Simulation summary

TaMoSe4 in P-6m2, no. 187 (-1.2% biaxial strain parallel to (0001)) was studied in DFT-LDA, where its volume equals 19.7 Å³ per atom.

vacancy-ordered double perovskite Rb2SnBr6 was studied in HSE06@PBE, where its theoretical smallest direct gap equals 2.302 eV.